| Crystal | Space group | System | Method | Remark | Maximum zone-center phonon frequency (no LO-TO splitting) [cm⁻¹] | experimental value |
|---|---|---|---|---|---|---|
| indium selenide bromide | No. 186 | - | PET-OMAD-S+D3(BJ) (machine-learned potential) | without LO-TO splitting | 220 | - |
| C10H9NO2 | No. 4 | - | rVV10 | without LO-TO splitting | 3124 | - |
| Ni7CoIn4 | No. 187 | - | MACE-MPA-0 (machine-learned potential) | without LO-TO splitting | 232 | - |
| Mg2FeCu3 | R-3m | - | EAM (force field) | not the ground state; without LO-TO splitting | 288 | - |
| BeO | P42/mnm | -0.5% biaxial strain in the (001) plane | PET-OMAD-S+D3(BJ) (machine-learned potential) | without LO-TO splitting | 976 | unstrained BeO (bromellite, P63mc): highest zone-centre phonon = 1097 cm⁻¹ (Raman) |
| Au5Cd4 | I4/mmm | - | PET-MAD-S 1.6 (machine-learned potential) | without LO-TO splitting | 128 | - |
| Zr2Ti2C3 | No. 12 | - | PET-OMAD-S (machine-learned potential) | without LO-TO splitting | 633 | - |
| Fe5PdNi6 | No. 71 | - | SevenNet-l3i5 (machine-learned potential) | without LO-TO splitting | 271 | - |